compound & symmetry & case & measured & theory & remark & result \\
\hline
HfZrN$_{2}$ & P-6m2 & +0.5% uniaxial strain parallel to [1-100] & - & WC & doubtful & average Fermi velocity 4.678 10⁵ m/s \\
NbWMo & P3m1 & -3% biaxial strain in the (0001) plane & - & PBEsol & - & average Fermi velocity 7.599 10⁵ m/s; elastic strain energy 34.93 meV atom⁻¹; mean biaxial stress (tension positive) -11.47 GPa \\
TlBi & R-3m & - & - & PBEsol & doubtful & average Fermi velocity 10.19 10⁵ m/s \\
MnTe (manganese telluride) & P6$_{3}$/mmc & shear strain of +2.25% between the [0001] and [1-100] directions & unstrained MnTe (NiAs type, P63/mmc): ordered moment = 5 μB (for Mn) & LDA (VWN) & - & average Fermi velocity 3.004 10⁵ m/s; max. atomic spin moment m$_{s}$ 3.669 μB \\
Nb$_{2}$Mo & P-3m1 & - & - & PBEsol & doubtful & average Fermi velocity 5.578 10⁵ m/s \\
1T-palladium ditelluride & - & - & - & vdW-DF-cx & doubtful & average Fermi velocity 6.321 10⁵ m/s \\
NaPb$_{3}$ & Pm-3m & - & - & PBEsol & doubtful & average Fermi velocity 6.000 10⁵ m/s \\
Ta$_{2}$SiGe & Pmmm & - & - & PBE & doubtful & average Fermi velocity 7.160 10⁵ m/s \\